Simulation summary

cubic Pr-Ag-Zn compound PrAg2Zn in Fm-3m by r2SCAN -> formation energy -0.17 eV/atom
trigonal Ga2Al4O9 (gallium aluminum oxide) in P-3c1 by r2SCAN -> formation energy -2.89 eV/atom
InGeTe3 in R-3 by r2SCAN -> formation energy -0.28 eV/atom
K5Nb4SbO15 in Cm by r2SCAN -> formation energy -2.57 eV/atom
orthorhombic TiCrSi4 (titanium chromium silicide) in F222 by r2SCAN -> formation energy -0.31 eV/atom
trigonal Ba4Mo8N17 (barium molybdenum nitride) in P312 by PBEsol -> formation energy -0.65 eV/atom
hexagonal Mg-Cd-Zn compound Mg2CdZn3 in P63/mmc by r2SCAN -> formation energy -0.11 eV/atom
Mg2NF in I41/amd by HSE06 -> formation energy -1.87 eV/atom
rhombohedral NbSCl in R3m by r2SCAN+D4 -> formation energy -1.46 eV/atom
hexagonal Tm-Hg-Pb compound TmHgPb in P-62m by r2SCAN -> formation energy -0.28 eV/atom
hexagonal GeNb3Se3 in P63/m by PBEsol -> formation energy -0.77 eV/atom
rhombohedral CaLa3H2 (calcium lanthanum hydride) in R3m by r2SCAN -> formation energy -0.30 eV/atom
PbGaBr3 in R3c by r2SCAN -> formation energy -0.82 eV/atom
orthorhombic YRhGe (yttrium rhodium germanide) in Pnma by LDA -> formation energy -1.05 eV/atom
K2ZnGeS4 in P42/nnm by r2SCAN+rVV10 -> formation energy -1.03 eV/atom
orthorhombic NaGaS (sodium gallium sulfide) in Cmcm by r2SCAN -> formation energy -0.94 eV/atom